crystal	system	theory	remark	transition-state Bader charge of the reacting W atom [e]	transition-state Bader charge of the reacting C atom [e]	transition-state Bader charge of the reacting H atom [e]
clean W(110) surface	reaction Ru(tmm)(CO)3 → C7H5O3Ru* + H* (by C-H scission; Ru(tmm)(CO)3 = tricarbonyl(trimethylenemethane)ruthenium) at a full inhibitor layer of butanethiol (bound by BuSH → C4H9* + S* + ½ H2; 2.7 per nm²), slab cell with a surface area of 1.48 nm²	r²SCAN+rVV10	an unconfirmed saddle; the inhibitors move aside, over an unknown barrier	0.35	-0.49	-0.11